When Bi<sub>2</sub>In<sub>6</sub>Pd (No. 189) is calculated with r²SCAN+rVV10, the partial DOS of Pd 4d states at E<sub>F</sub> per eV and Pd atom is 0.16, the partial DOS of In 5s states at E<sub>F</sub> per eV and In atom is 0.14, the partial DOS of In 5p states at E<sub>F</sub> per eV and In atom is 0.26, the partial DOS of Bi 6s states at E<sub>F</sub> per eV and Bi atom is 0.056 and the partial DOS of Bi 6p states at E<sub>F</sub> per eV and Bi atom is 0.40.
We ran r2SCAN on YSc2Cu2Ga2 (R-3m) and found that its partial DOS of Y 4d states at E<sub>F</sub> per eV and Y atom is 0.24, its partial DOS of Sc 3d states at E<sub>F</sub> per eV and Sc atom is 0.60, its partial DOS of Cu 3d states at E<sub>F</sub> per eV and Cu atom is 0.068, its partial DOS of Ga 4s states at E<sub>F</sub> per eV and Ga atom is 0.007 and its partial DOS of Ga 4p states at E<sub>F</sub> per eV and Ga atom is 0.16.